Computed values

| compound | symmetry | system | functional | remark | result |
|---|---|---|---|---|---|
| Y<sub>2</sub>AlSi<sub>2</sub> | Immm | - | HISS | - | lowest Γ-point phonon frequency excluding acoustic modes (imaginary reported as negative) 156.0 cm⁻¹ |
| PbCdBr<sub>2</sub>I<sub>2</sub> | C2/m | +2.25% shear deformation between [010] and [001] | HSE06+D3 | - | lowest Γ-point phonon frequency excluding acoustic modes (imaginary reported as negative) 33.24 cm⁻¹ |
| ZrTiWSi6 | P2 | - | PET-OMAD-S (machine-learned potential) | - | lowest Γ-point phonon frequency excluding acoustic modes (imaginary reported as negative) 127.5 cm⁻¹ |
| TlBiSTe | R3m | - | PET-OMAD-S (machine-learned potential) | - | lowest Γ-point phonon frequency excluding acoustic modes (imaginary reported as negative) 45.46 cm⁻¹ |
| zircon-type ScVO4 | I41/amd | - | DFT-r2SCAN | - | lowest Γ-point phonon frequency excluding acoustic modes (imaginary reported as negative) 104.1 cm⁻¹; direction-averaged optical dielectric constant 4.665; directionally averaged long-wavelength refractive index 2.160; optical anisotropy Δn (n<sub>e</sub> − n<sub>o</sub>) 0.188 |
| Cu<sub>2</sub>ZnCl<sub>4</sub> | I-42m | - | HISS+SOC | - | lowest Γ-point phonon frequency excluding acoustic modes (imaginary reported as negative) 55.83 cm⁻¹ |
| NbRu<sub>2</sub>Cu | P4/mmm | - | DFT-r2SCAN | - | lowest Γ-point phonon frequency excluding acoustic modes (imaginary reported as negative) 150.5 cm⁻¹ |
| MgBeGe<sub>2</sub>P<sub>4</sub> | I-4 | (110)-plane biaxial strain: -2% | DFT-r2SCAN | - | lowest Γ-point phonon frequency excluding acoustic modes (imaginary reported as negative) 119.5 cm⁻¹ |
| InGaO<sub>3</sub> | Cmc2<sub>1</sub> | - | rVV10 | - | lowest Γ-point phonon frequency excluding acoustic modes (imaginary reported as negative) 69.30 cm⁻¹ |
| TaMo<sub>8</sub> | I4/mmm | under an applied pressure of 4.5 GPa | DFT-HSE06 | - | lowest Γ-point phonon frequency excluding acoustic modes (imaginary reported as negative) 134.3 cm⁻¹ |
| HgZn<sub>3</sub>S<sub>3</sub>Te | R3m | ε_[1-100] = -1.6%, uniaxial | DFT-PBEsol | doubtful: the cells may differ in a second way, such as a distortion that only some of them made, so their differences needn't come from the stated change | lowest Γ-point phonon frequency excluding acoustic modes (imaginary reported as negative) 17.85 cm⁻¹ |
| ZnLuGaSe2STe | P1 | - | PET-MAD-S 1.6 (machine-learned potential) | - | lowest Γ-point phonon frequency excluding acoustic modes (imaginary reported as negative) 46.96 cm⁻¹ |
| Hf<sub>2</sub>ZrAl<sub>3</sub> | Cmmm | - | DFT-HSE06 | - | lowest Γ-point phonon frequency excluding acoustic modes (imaginary reported as negative) 127.9 cm⁻¹ |
| Zr<sub>2</sub>Ag<sub>3</sub> | P4/nmm | (100)-plane biaxial strain: +1% | DFT-PBEsol | - | lowest Γ-point phonon frequency excluding acoustic modes (imaginary reported as negative) 55.71 cm⁻¹ |
| ScPdCuGe<sub>2</sub> | I-4m2 | (001) in-plane biaxial strain of -3.6%, no out-of-plane cell relaxation | DFT-HSE06 | - | lowest Γ-point phonon frequency excluding acoustic modes (imaginary reported as negative) 113.0 cm⁻¹ |
| Ba<sub>4</sub>SrTe<sub>5</sub> | I4/mmm | - | DFT-PBEsol | - | lowest Γ-point phonon frequency excluding acoustic modes (imaginary reported as negative) 25.21 cm⁻¹; direction-averaged optical dielectric constant 6.256; directionally averaged long-wavelength refractive index 2.501 |
| SrLaAg<sub>2</sub>Ga<sub>2</sub> | P-3m1 | ε_[11-20] = -1.2%, uniaxial | DFT-r2SCAN | - | lowest Γ-point phonon frequency excluding acoustic modes (imaginary reported as negative) 67.44 cm⁻¹ |
| Sn<sub>2</sub>GeSi | C2 | ε_[100] = +1.2%, uniaxial | GFN1-xTB (tight binding) | - | lowest Γ-point phonon frequency excluding acoustic modes (imaginary reported as negative) 23.21 cm⁻¹ |
| Hf2WAl3 | R-3m | +3% uniaxial strain along [0001], other dimensions held | DFT-PBEsol | - | lowest Γ-point phonon frequency excluding acoustic modes (imaginary reported as negative) 94.89 cm⁻¹ |
| HgZn<sub>3</sub>S<sub>2</sub>Se<sub>2</sub> | Pmm2 | - | PET-OMat-S (machine-learned potential) | - | lowest Γ-point phonon frequency excluding acoustic modes (imaginary reported as negative) 29.86 cm⁻¹ |
| In3AlNP3 | Cm | - | GFN1-xTB (tight binding) | - | lowest Γ-point phonon frequency excluding acoustic modes (imaginary reported as negative) 41.89 cm⁻¹ |
| TaRu5Si4 | P4/mmm | at 8 GPa | PET-MAD-S 1.6 (machine-learned potential) | - | lowest Γ-point phonon frequency excluding acoustic modes (imaginary reported as negative) 62.59 cm⁻¹ |
| Hg<sub>4</sub>STe<sub>3</sub> | Pmm2 | - | DFT-PBEsol | metallic, and in good metals electrons carry most of the heat; the lattice part leaves out scattering by electrons, so may be too high | lowest Γ-point phonon frequency excluding acoustic modes (imaginary reported as negative) 16.84 cm⁻¹; directionally averaged lattice thermal conductivity κ<sub>L</sub> at room temperature 0.662 W/m·K; Tr(κ<sub>L</sub>)/3 at room temperature with zero isotopic mass variance 0.663 W/m·K |
| Ta<sub>2</sub>MoIr | P4/mmm | - | DFT-r2SCAN | doubtful: differences from other cells or methods may come from unequal k-meshes, smearings or other settings | lowest Γ-point phonon frequency excluding acoustic modes (imaginary reported as negative) 106.9 cm⁻¹ |
| RbAgSnCl<sub>6</sub> | P312 | at the lattice parameters of CsAgSnCl<sub>6</sub> | PET-OMat-S (machine-learned potential) | - | lowest Γ-point phonon frequency excluding acoustic modes (imaginary reported as negative) 24.63 cm⁻¹ |
| RhIn2 | Cmc21 | +3% uniaxial strain along [001], other dimensions held | DFT-PBEsol | - | lowest Γ-point phonon frequency excluding acoustic modes (imaginary reported as negative) 33.87 cm⁻¹ |
| LaMoN<sub>2</sub> | P4/mmm | - | DFT-PBEsol | - | lowest Γ-point phonon frequency excluding acoustic modes (imaginary reported as negative) 157.3 cm⁻¹ |
| Ti<sub>2</sub>AlRh | P4/mmm | - | N12 | - | lowest Γ-point phonon frequency excluding acoustic modes (imaginary reported as negative) 132.8 cm⁻¹ |
| AuF<sub>2</sub> | Cmce | ε_[001] = +2%, uniaxial | HSE06+D3(BJ) | - | lowest Γ-point phonon frequency excluding acoustic modes (imaginary reported as negative) -396.1 cm⁻¹ |
| Ta2CrFe | Fm-3m | +3% biaxial strain in the (001) plane, other dimensions held | DFT-HSE06 | - | lowest Γ-point phonon frequency excluding acoustic modes (imaginary reported as negative) 147.7 cm⁻¹ |
| MgCu<sub>2</sub>HfTe<sub>4</sub> | I-42m | - | PET-OMat-S (machine-learned potential) | - | lowest Γ-point phonon frequency excluding acoustic modes (imaginary reported as negative) 41.22 cm⁻¹ |
| MoSi2-type Au2Al | I4/mmm | -1% biaxial strain in the (001) plane | DFT-r2SCAN | - | lowest Γ-point phonon frequency excluding acoustic modes (imaginary reported as negative) 85.71 cm⁻¹ |